| compound | symmetry | case | functional | remark | surface energy [J/m2] |
|---|---|---|---|---|---|
| Rh2O3(II)-type gallium oxide(010) surface | - | film 10.0 angstroms in thickness | LDA | doubtful: it includes the strain energy of another functional's geometry | 1.87 |
| Sc$_{4}$FeBi(010) surface | No. 15 | film 12.4 angstroms in thickness | SevenNet-l3i5 (machine-learned potential) | - | 0.50 |
| MoCuAl$_{4}$(101) surface | No. 123 | film 10.1 angstroms in thickness | r2SCAN+SOC | - | 1.42 |
| Nb$_{4}$GeSe$_{8}$(001) surface | No. 216 | film 5.2 angstroms in thickness | PBEsol | - | 0.43 |
| Ag$_{2}$GeTe$_{3}$(010) surface | No. 36 | film 11.4 angstroms in thickness | r2SCAN | - | 0.19 |
| TiPdCuIn(110) surface | No. 216 | film 6.7 angstroms in thickness | HSE06 | doubtful: it includes the strain energy of another functional's geometry | 1.61 |
| Cd$_{3}$Zn$_{2}$Se$_{2}$Te$_{3}$(100) surface | No. 44 | film 4.3 angstroms in thickness | HSE12s | doubtful: it includes the strain energy of another functional's geometry | 0.21 |
| CsYCdBr$_{6}$(11-20) surface | No. 149 | film 3.6 angstroms in thickness | HSE06 | - | 0.12 |
| Heusler VNi$_{2}$Al(110) surface | - | film 8.1 angstroms in thickness | r2SCAN | - | 2.11 |
| CaZn$_{3}$Ge$_{2}$(110) surface | No. 12 | film 7.8 angstroms in thickness | PET-OMAD-S (machine-learned potential) | - | 0.76 |
| TiCrIrZn(110) surface | No. 216 | film 4.3 angstroms in thickness | vdW-DF-cx+SOC | doubtful: it includes the strain energy of another functional's geometry | 2.38 |
| Nb4V2Mo3 | P-3m1 | (10-10) surface, 15.5 Å film | r2SCAN | - | 2.84 |
| PtNi$_{4}$Cu$_{4}$(100) surface | No. 139 | film 15.2 angstroms in thickness | PBEsol | - | 2.39 |
| Zr2N | I41/amd | (001) surface, 9.5 Å film | MS1 | doubtful: it includes the strain energy of another functional's geometry | 1.72 |
| K2CaSn2S4 | C2/m | (100) surface, 6.5 Å film | WC | doubtful: it includes the strain energy of another functional's geometry | 0.32 |
| SrMgSn(100) surface | No. 62 | film 12.1 angstroms in thickness | r2SCAN | - | 1.01 |